DFT-r2SCAN run on La2SiO3S2 (#87), (100) surface plane finished: surface energy = 0.79 J/m²
DFT-r2SCAN run on CaLaBiO2F4 (#156), (0001) surface plane (remark: may be polar) finished: surface energy = 0.65 J/m²
r²SCAN+rVV10 run on Al5As3S3 (P21), (10-1) surface finished: ionization potential = 6.32 eV
DFT-r2SCAN run on LiSiB (#62) finished: bulk modulus = 103 GPa
DFT-HSE06 run on Y3ScO6 (#148) finished: theoretical band gap = 6.23 eV
DFT-HSE06 run on Cs2KYH6 (P21) finished: theoretical least direct gap = 3.55 eV, theoretical band gap with spin-orbit coupling = 3.54 eV
DFT-PBEsol run on CsLi17Nb18O36 (P-3) finished: formation energy = -2.45 eV per atom
r²SCAN+U, at the excited state's structure run on LiGdSi2N4 (I-4) finished: depth of Ce³⁺'s 5d level below the conduction band = 0.76 eV
DFT-r2SCAN run on Ti3NbIn2N2 (P3m1) finished: density = 7.04 g/cm³, energy above competing phases = 36 meV/atom, cohesive energy = 5.45 eV/atom, states at Fermi level = 0.54 per eV per atom
a learned potential (on structures that it relaxed and DFT didn't) run on MgV2O4(OH)2 (#62), ion: Cu, by: interstitial, directions: 1 finished: migration barrier for interstitial Cu along the easiest path, by a learned potential = 0.57 eV
r²SCAN+rVV10 run on AgBiS2 (silver bismuth disulfide) (#227) finished: net magnetic moment = 0.00 μB per atom
DFT-r2SCAN run on SrAgAsS3 (#198) finished: volume = 28.6 Å³ per atom
DFT-r2SCAN run on Ti5Ni2Cd2 (#139) (remark: the magnetic order is undecided) finished: net magnetic moment = 0.12 μB per atom
r²SCAN+rVV10 run on MgAl4As4Te (#36) finished: shear modulus = 34 GPa, Young's modulus = 87 GPa
DFT-PBEsol run on La6IrGa2 (#189) finished: shear modulus = 13 GPa, Young's modulus = 35 GPa
DFT-HSE06 run on BaTe2O7 (#19) finished: theoretical least direct gap = 3.15 eV